Computed values

An O atom (bonded to 4 In; 3.74 Å from the defect) at interstitial H (charge -1; as a hydroxyl; nearest metals In at 2.6 Å, Ga at 2.6 Å, Ga at 2.8 Å, In at 2.8 Å and In at 3.1 Å) in a-In–Ga–Zn–O with cation ratio In:Ga:Zn = 10:1:1 was studied in DFT (r2SCAN) (remark: such values missed their lab check; a learned potential made the glass; it may ionize in a larger cell; metals trap two of the electrons, and in HSE06 such forms are almost never as stable as charge +1; includes a lasting rearrangement of the glass; the sign means little, as η is near 1), where its ¹⁷O quadrupolar coupling constant C_Q equals -1.61 MHz and its electric field gradient asymmetry parameter equals 1.
Ti at the coincidence interface of Cu(111) with Ta-terminated trigonal Ta2N(0001) (substituting on the most compressed Cu site, one solute atom per 0.72 nm², matched at 13:9 surface cells, rotated by 13.9°, Ta2N strained by -1.2% and -1.2%) was studied in DFT (r2SCAN) (remark: not checked against measurements; an idealized interface, with no sites tried inside the Ta2N), where its E_seg relative to a substitutional site in bulk Cu (negative if bound) equals -0.01 eV.
Within HISS + one-dimensional multiphonon theory with HSE06 coupling, a vacancy–F defect pair (VO–FO) in monoclinic hafnium dioxide (P2₁/c) (O sites with 4 Hf ligands, mean bond length 2.20 Å, and 3 Hf ligands, mean bond length 2.08 Å, net spin moment 1 μB when the charge is 0 and 0 μB when it is -1) (remark: near or past the s-wave limit, so it only shows fast capture; such values missed their lab check badly, and real capture can be far faster) is found to have a direct NMP electron capture cross section, 300 K, charge state 0 of 1.3e-14 cm².
B at an interstitial site (Bᵢ) in zinc-blende Si₀.₅Ge₀.₅ (ordered alloy, total magnetic moment 0 μB for q = +1 and 1 μB for q = 0, metastable configuration for q = +1) was studied in hybrid DFT (HSE06) (remark: one charge is never the lowest (negative U)), where its generalised configuration coordinate offset ΔQ between the +1 and 0 charge states equals 3.41 amu^½ Å and its maximum ionic displacement between the +1 and 0 charge states equals 0.37 Å.
the gas-phase reaction SiEt4 + H2O → SiEt3(OH) + C2H6 was studied in transition-state theory on r2SCAN-D4//PBE0-D3(BJ) (remark: not checked against measurements; the barrier from the reactants' complex may be much higher), where its log10 of the reaction frequency per molecule (s⁻¹) in 100 Pa of co-reactant at 200 °C equals -18.7, its log10 of the reaction frequency per molecule (s⁻¹) in 100 Pa of co-reactant at 300 °C equals -14.9 and its log10 of the reaction frequency per molecule (s⁻¹) in 100 Pa of co-reactant at 400 °C equals -12.3.
Within rev-vdW-DF2 with HSE06 band edges, Ti at an interstitial site (Tiᵢ) in baddeleyite (zirconium oxide) (Δμ_i = 0 for all elements, relative to the elemental phases) (remark: a lower state may be missing; not checked against measurements) is found to have a formation energy (E_F = E_g/2) of -0.56 eV and a defect charge state q (E_F at midgap) of 3 e.
An O atom (bonded to 3 In and 1 Zn; 2.66 Å from the defect) at an O vacancy holding one H (charge -1; as H on metal; the missing O was bonded to 3 In and 1 Zn; nearest metals In at 1.7 Å, Zn at 2.0 Å, In at 2.5 Å, In at 2.7 Å and In at 2.8 Å) in low-density a-InGaZnO₄ model with ρ = 5.53 g·cm⁻³ was studied in DFT (r2SCAN) (remark: not checked against measurements; a learned potential made the glass; it may ionize in a larger cell; metals trap two of the electrons, and in HSE06 such forms are almost never as stable as charge +1; without the cell's charged background, about 0.2 eV higher per unit of positive charge; with the core hole its sign may differ), where its initial-state chemical shift of the O 1s binding energy from its mean in the defect-free film equals -0.05 eV and its change in the atom's initial-state O 1s binding energy on introducing the defect equals -0.29 eV.
The reaction Hf(NMe2)4 → C8H23HfN4* + H* (by C-H scission; Hf(NMe2)4 = tetrakis(dimethylamido)hafnium) at a full inhibitor layer of acetylacetone (enol) (bound by Hacac → C5H7O2* + ½ H2; 2.7 per nm²), less one molecule per cell, on bare W(110) slab (10 Pa gas pressure, 1.48 nm² cell) was studied in transition-state theory on optB88-vdW//r2SCAN+rVV10 (remark: not checked against measurements; with estimated vibrations), where its Arrhenius activation energy at 250 °C, relative to the adsorbed state equals 0.29 eV, its base-10 logarithm of the unimolecular rate constant from the adsorbed state in s⁻¹ at 250 °C equals 5.7, its log10 of the backward rate constant (s⁻¹) at 250 °C equals 5.0 and its log10 of the reaction probability at 250 °C equals -4.9.
Within r2SCAN+rVV10, O2 adsorbed on bare α-MoO3(010) (coverage 0.77 per nm², intact) is found to have a net atoms-in-molecules (Bader) charge on the adsorbate of 0.00 e, a vacuum level shift upon adsorption of -0.05 eV and a size of the Hirshfeld-partitioned spin moment on the adsorbed species of 1.97 μ_B.
Within rev-vdW-DF2, H₂ adsorbed on the Ir(111) surface precovered with 7.8 × 10^14 F atoms/cm² (supercell area of 1.03 nm²) (remark: this method missed its lab check on clean surfaces; an adsorbed state may be short-lived) is found to have an adsorption energy E_ads (negative = bound) of -0.72 eV.
An O atom (bonded to 4 Ga; 3.64 Å from the defect) at interstitial H (charge -1; as a hydroxyl; nearest metals Ga at 2.4 Å, Ga at 2.4 Å, Ga at 2.5 Å, Ga at 2.5 Å and Ga at 2.6 Å) in amorphous gallium-zinc oxide (2:1 Ga:Zn) was studied in DFT (r2SCAN) (remark: not checked against measurements; a learned potential made the glass; metals trap two of the electrons, and in HSE06 such forms are almost never as stable as charge +1; without the cell's charged background, about 0.2 eV higher per unit of positive charge; with the core hole its sign may differ), where its initial-state chemical shift of the O 1s binding energy from its mean in the defect-free film equals 0.74 eV and its change in the atom's initial-state O 1s binding energy on introducing the defect equals 0.25 eV.
Within DFT (r2SCAN), tetragonal Hf₀.₅Zr₀.₅O₂ (P42/nmc) (film constrained in plane to the (111) net of the polar phase, biaxially strained by +1%, own lowest-energy orientation, alloy modeled by one Hf₁₆Zr₁₆O₆₄ SQS) (remark: the same calculation in r2SCAN+rVV10 missed its lab check) is found to have a ΔE relative to the polar Pca2_1 film of 53.0 meV per formula unit.